near-interface Ga_As in an Al₂O₃/GaAs(001) stack with an As-terminated GaAs surface, 9.4 Å into the GaAs from interface 2, the lower As-terminated (001) face of GaAs against Al2O3, at a site bonded to 4 Ga, Fermi level at the VBM of GaAs, against α-Ga and grey As by HISS (remark: one site in one model; a hybrid's energy for a metal is a doubtful reference; not checked against measurements) -> defect formation energy in charge state -2 4.21 eV
Ru₂Al₃ (I4/mmm, tetragonal), Pd_Ru, element-rich limits at μi = μi(pure element) or where a vacancy formation energy reaches zero, other compounds neglected by optB86b-vdW on r2SCAN geometries (remark: not checked against measurements) -> Pd impurity formation energy in the Ru-rich limit, referenced to bulk Pd -0.39 eV, Pd impurity formation energy in the Al-rich limit, referenced to bulk Pd -2.06 eV
amorphous In-Ga oxide (In:Ga = 1:1), O atom (of a hydroxyl; neighbours Ga at 1.95 Å (which has 5 O), In at 2.16 Å (5 O); H at 0.975 Å; 0.98 Å from the defect) at interstitial H (charge +1; as a hydroxyl; nearest metals Ga at 2.4 Å, Ga at 2.4 Å, In at 2.8 Å, In at 2.9 Å and Ga at 3.0 Å) by r2SCAN ΔSCF (remark: a learned potential made the glass; includes a lasting rearrangement of the glass; without the cell's charged background, about 0.2 eV higher per unit of positive charge) -> O 1s BE shift vs. mean O BE of the defect-free film 1.18 eV
amorphous indium gallium oxide with an atomic In:Ga ratio of 1:2, Ga atom (bonded to 4 O; 3.88 Å from the defect) at interstitial H (charge -1; as a hydroxyl; nearest metals Ga at 2.4 Å, Ga at 2.6 Å, In at 2.7 Å, Ga at 2.9 Å and In at 2.9 Å) by r2SCAN (remark: not checked against measurements; a learned potential made the glass; metals trap two of the electrons, and in HSE06 such forms are almost never as stable as charge +1; includes a lasting rearrangement of the glass; without the cell's charged background, about 0.2 eV higher per unit of positive charge; with the core hole its sign may differ) -> initial-state Ga 1s binding energy relative to the average for gallium in the defect-free film -0.14 eV, initial-state Ga 1s core-level binding energy shift relative to the same atom in the defect-free structure -0.13 eV
the reaction TiBr4(g) + 4 SiH3CH3(g) → TiSi2(s) + 2 SiBr2(g) + 4 H2(g) + 4 CH4(g) by ωB97M(2) with measured sublimation enthalpies and rev-vdW-DF2's formation energy of the solid (remark: the same calculation in ωB97M-V missed its lab check) -> reaction enthalpy at 298 K 1.46 eV
Fe_2 cluster on 1L-MoSe₂, most favorable adsorption geometry found, cluster unreacted with the surface by r2SCAN+rVV10 (remark: this method missed its lab check; rests on an intact structure that is metastable against reacting with the surface; the flat form isn't level) -> energy per atom to break the cluster up completely into isolated adatoms on the surface 0.17 eV, energy cost of splitting off one atom as an isolated adatom 0.34 eV, E_form per atom (vs. bulk metal) 3.05 eV, cluster binding energy per atom with respect to atoms in vacuum (> 0 if bound) 1.83 eV
polar orthorhombic HfO₂ (Pca2₁, orthorhombic), Y_Hf–C_O complex, charge 0, spin 1/2, on the O site with 4 Hf at a mean 2.18 Å, about C1 symmetry, nucleus: Hf with 6 O at 2.06 to 2.24 Å and 1 C at 2.38 Å, 2.38 Å from the atom with the most spin by DD-PBE0 on HSE06 geometries (remark: the electron may be partly the host's own; the isotropic part lacks core polarization) -> isotropic component of the ¹⁷⁷Hf hyperfine tensor 71.6 MHz, ¹⁷⁷Hf anisotropic hyperfine parameter b (A∥ = a + 2b) 7.08 MHz
amorphous indium zinc oxide with an atomic In:Zn ratio of 2:1, In atom (bonded to 5 O; 2.81 Å from the defect) at interstitial H (charge -1; as H on metal; nearest metals Zn at 1.6 Å, Zn at 2.2 Å, Zn at 2.7 Å, In at 2.8 Å and Zn at 3.0 Å) by r2SCAN (remark: not checked against measurements; a learned potential made the glass; usually not the lowest form at this charge; includes a lasting rearrangement of the glass; without the cell's charged background, about 0.2 eV higher per unit of positive charge; with the core hole its sign may differ) -> initial-state In 1s binding energy relative to the average for indium in the defect-free film -0.12 eV, initial-state In 1s core-level binding energy shift relative to the same atom in the defect-free structure 0.11 eV
silicon (100) surface (2×1) whose dimers each carry one hydrogen atom and one NH₂ group, with all the groups on the same side of the row, reacted Si2H6 (split into H5NSi (with NH2 from the slab, with no bond to the surface) and SiH3 (on Si)), adsorption density 0.85 nm⁻² by r2SCAN on r2SCAN+rVV10 geometries (remark: other products may be lower) -> vacuum-level shift upon adsorption (vs. the adsorbate-free surface) 0.32 eV
monoclinic Ga₂O₃, In_Ga–Ca_Ga complex, charge 0, spin 1/2, on the Ga site with 6 O at a mean 2.00 Å and the Ga site with 6 O at a mean 2.00 Å, about C1 symmetry, nucleus: O with 3 Ga at 1.86 to 1.95 Å, 2.76 Å from the atom with the most spin by DD-PBE0 on HSE06 geometries -> ¹⁷O Fermi contact term -8.40 MHz, anisotropic ¹⁷O hyperfine coupling constant b (A∥ = a + 2b) -7.08 MHz, CQ(¹⁷O) 6.65 MHz, atomic spin population (Voronoi partitioning) 0.037 electrons
4H-SiC (P6₃mc, hexagonal), complex formed by a H interstitial defect and vanadium on the Si site, 4H polytype, charge +1, spin 1/2, on the quasi-cubic site of Si, about C1 symmetry, nucleus: Si with 4 C at 1.85 to 1.95 Å and 1 V at 2.58 Å, 2.58 Å from the atom with the most spin by DD-PBE0 on HSE06 geometries (remark: the isotropic part lacks core polarization) -> isotropic HFCC of ²⁹Si -15.0 MHz, silicon-29 dipolar hyperfine coupling constant (A∥ − A_iso)/2 -0.50 MHz
amorphous silicon oxycarbide with 9% C and no H (modelled as Si42C10O64), reaction Si-O + H2S → Si-SH + H-O of one molecule with one Si-O bond, at one 1.67 Å bond picked as typical, with the attacked Si bonded to 3 O and 1 C, and the leaving O to 2 Si at an angle of 131° to the bond by PBE0-D3(BJ) on r2SCAN+rVV10 geometries (remark: not checked against measurements; the glass is a bond-switching model) -> energy of the pre-reaction complex relative to the gas-phase molecule and the bare glass -0.53 eV
CH3OH adsorbed on Rh(111) precovered with 2.5 Me-amd per nm², 1.57 nm² cell, Me-amd: N,N'-dimethylacetamidinate by optB88-vdW//rev-vdW-DF2 (remark: the same calculation in rev-vdW-DF2 missed its lab check on clean surfaces) -> adsorption energy (negative values indicate binding) -0.84 eV
the transition state for diffusion of H into the Mo(100) surface, 1.3 H atoms/nm², between its most stable site on the surface and that up to 2.15 Å deep by rev-vdW-DF2 -> z(H) − z(top atoms of clean surface) -1.23 Å, nearest H–Mo separation 1.79 Å, AIM atomic charge q_H -0.47 e
a 4-atom In cluster on monolayer 1T-PtSe2, lowest form found, unreacted with the surface by HSE06+D3(BJ)//r2SCAN+rVV10 (remark: the same calculation in r2SCAN+rVV10 missed its lab check) -> energy per atom to break the cluster up completely into isolated adatoms on the surface 0.22 eV, cluster binding energy per atom with respect to atoms in vacuum (> 0 if bound) 2.05 eV, E_2 + E_2 − EN (adsorbed clusters, N the total number of atoms) 0.78 eV
reaction COOH* → CO* + OH* on Al/Cu-terminated η2-CuAl(001) (axes b < c < a) by optB88-vdW//rev-vdW-DF2 (remark: not checked against measurements) -> reaction energy E_rxn, non-interacting separate adsorbates -0.29 eV
a-In–Ga–Zn–O with cation ratio In:Ga:Zn = 5:1:3, 21 O atoms (those within 4 Å of the defect) at an O vacancy with one H 3.8 Å away (charge -1; as H on metal; the missing O was bonded to 1 Ga and 2 Zn; the metals nearest to the vacant site are In at 1.6 Å, In at 1.8 Å, Zn at 1.9 Å, Zn at 3.5 Å and In at 3.6 Å) by r2SCAN (remark: not checked against measurements; a learned potential made the glass; it may ionize in a larger cell; metals trap two of the electrons, and in HSE06 such forms are almost never as stable as charge +1; without the cell's charged background, about 0.2 eV higher per unit of positive charge) -> mean O 1s ΔBE (initial state, same atoms, defective minus defect-free) -0.12 eV
bare Co(0001), Ta atom (in Cl4Ta; bonded to 4 Cl, and to 2 Co of the surface) of the adsorbed product of the step TaCl5 → TaCl4* + Cl*, coverage 1.19 per nm² by r2SCAN ΔSCF on r2SCAN+rVV10 geometries (remark: its lab check passed, but had no case like this; its calibration, in a metal, may not carry over; the product may have lower forms; about the mean of a spin-split line; less sure for a transition metal in a compound) -> Ta 4f7/2 binding energy (referenced to the Fermi level, calibrated to one measured line) 23.99 eV
amorphous-phase TiSi₂O₆, one CO2 molecule, at one cell's bottleneck, in a ring of 2 Ti, 4 Si and 6 O atoms, centred 2.3 Å from the nearest atom of the undisturbed glass, closest contact C to O 2.51 Å by transition-state theory on r2SCAN+rVV10 (remark: not checked against measurements; a learned potential made the glass; bonds of the glass change; for the intact gas, which may also react with the glass; uncertain by an order of magnitude or more; a real film may be far more permeable) -> common logarithm of that cell's permeation coefficient in mol/(m s Pa) for a dilute gas at 200 °C -23.9, common logarithm of that cell's permeation coefficient in mol/(m s Pa) for a dilute gas at 400 °C -21.5, common logarithm of that cell's permeation coefficient in mol/(m s Pa) for a dilute gas at 900 °C -18.9
substitutional indium (In_Hf) near the interface in an amorphous HfO₂-on-In₂O₃ stack, both layers amorphous, 2.2 Å deep in the a-HfO₂ layer measured from interface 1, bonded to 6 O by HSE06 (remark: one site in one model; this method missed its lab check) -> isotropic O-17 hyperfine coupling constant of the atom with the largest spin density, charge state 0 -50.8 MHz
substitutional F at the O site in a-InGaZnO with In:Ga:Zn = 3:1:2, 4-fold O site, pre-defect In–O distances 2.10/2.18/2.21/2.27 Å by HSE06 (relaxed in HSE06) (remark: a learned potential made the glass; not checked against measurements; one site in one model) -> Fermi level, counted upwards from the conduction band minimum, at which the ion takes two electrons and parts into a neutral O vacancy and a distant ion (charge +1) 0.77 eV
O vacancy with added NH near the a-ZrO₂/a-Al₂O₃ interface, 0.1 Å from interface 1 on the amorphous Al₂O₃ side by TASK (remark: one site in one model; the same calculation in HSE06 missed its lab check) -> trap energy ET − EV for the +2/0 transition, with respect to the a-ZrO₂ valence band 0.82 eV
hydroxylated c-In₂O₃(111) (bixbyite) with 3.4 bridging OH per nm², etch step *In + *OH + HF(g) + NH3(g) → *In-F + H2O(g) + NH3(g) (HF turning OH into H2O, with NH3 as the proton's relay), supercell cross-section 1.78 nm² by HSE06-D3(BJ)//r2SCAN+rVV10 (remark: not checked against measurements; a better way to the gas may need less; includes a rearrangement after desorption) -> product desorption energy (total for both gas molecules) 1.80 eV
InGaZnO4 (R3m) with Ge on 11.1% of the Zn sites (1.4×10²¹ cm⁻³), crystal with Ga and Zn in separate layers, periodic array of neutral dopants, at the undoped r2SCAN lattice, site symmetry m, no spin-orbit coupling by TASK on r2SCAN geometries (remark: not checked against measurements) -> penetration of the Fermi level into the conduction band 1.785 eV